Q: What does r2SCAN+rVV10 give for one H2O molecule in normal-density amorphous SiO2 generated by bond switching (static geometry at the minimum-energy site of one simulation cell, centre 2.32 Å from the closest atom of the guest-free glass, closest contact H···O = 1.85 Å) (remark: the glass is a bond-switching model)?
A: The QTAIM charge of the molecule is 0.01 e, the length of the molecule's longest bond is 0.976 Å, the maximum host-atom displacement is 0.31 Å and the deformation energy of the glass is 0.78 eV.

Q: What does r2SCAN+rVV10 give for one N2 molecule in methylated silica glass (SiCOH) with three Si atoms for every two methyl groups (simulation cell Si27C18O45H54) (static geometry at the minimum-energy site of one simulation cell, centre 2.66 Å from the closest atom of the guest-free glass, closest contact N···H = 2.67 Å) (remark: the glass is a bond-switching model)?
A: The QTAIM charge of the molecule is -0.02 e, the molecular bond length is 1.112 Å, the maximum host-atom displacement is 0.28 Å and the deformation energy of the glass is 0.02 eV.